DFT results

* initially adsorbate-free monoclinic ZrO₂(1̄11) after uptake of 5.3 HCl per nm², removal of one surface atom as ZrCl4(g), 1.33 nm² supercell: rev-vdW-DF2//r2SCAN+rVV10 (remark: not checked against measurements; a rebuilt layer, which a real surface needn't reach; an upper bound) energy cost of removal at the easiest site found, with any ligands abstracted from the surface 5.54 eV